Bi$_{2}$C$_{6}$PV$_{3}$, 2D sheet / r²SCAN (remark: doubtful: it includes the strain energy of another functional's geometry) / mixing energy relative to isostructural BiVC$_{2}$ and PVC$_{2}$ sheets -81.39 meV atom⁻¹